- GaAl3P3As (R3m), (11-20) surface, film 7.8 angstroms in thickness: DFT-LDA ionisation energy 5.72 eV
- In2PAs (R3m), (11-20) surface, film 10.7 angstroms in thickness: HSE ionisation energy 5.40 eV